Simulation summary

GeCu2O4 (#15), Nb_Ge, 1 in 4 | r²SCAN+rVV10 (remark: doubtful) | net spin magnetic moment per cell 0.000 μB | largest local spin magnetic moment μ_spin 0.626 μB
Hf2NbCr2N5 (#160), C_N (next to 3 Hf and 3 Nb), 1 in 20 | DFT-HSE06 | net spin magnetic moment per cell 20.75 μB | largest local spin magnetic moment μ_spin 2.642 μB
NbAs2 (C2/m), Cr substituting for Nb, 16.7% Cr | DFT-PBEsol (remark: doubtful) | net spin magnetic moment per cell 0.259 μB | largest local spin magnetic moment μ_spin 0.309 μB
Ti2HgCl4 (#2), S_Cl (site 2 of 2), 1 in 16 | N12 (remark: doubtful: a missing or small moment may come from starting with too little spin, or none) | net spin magnetic moment per cell 0.017 μB | largest local spin magnetic moment μ_spin 0.013 μB
MgAgAs-type TiPtGe, Be_Pt, 1 in 8 | WC (remark: doubtful) | net spin magnetic moment per cell 0.151 μB | largest local spin magnetic moment μ_spin 0.019 μB
Al2B4N5As (#146), neutral B_i, 48-atom cell | TM | net spin magnetic moment per cell 1 μB | largest local spin magnetic moment μ_spin 0.151 μB
GaAl5P3Sb3 (#25), neutral Vac_Al (next to 4 P), 24-atom cell | DFT-r2SCAN (remark: doubtful: the moment doesn't fit the electron count, so bands are partly filled on this k-mesh) | net spin magnetic moment per cell 1.924 μB | largest local spin magnetic moment μ_spin 0.332 μB
RbCrSnSe4 (Pm), In substituting for Sn, 1 in 4 | r²SCAN+rVV10 | net spin magnetic moment per cell 11.02 μB | largest local spin magnetic moment μ_spin 3.019 μB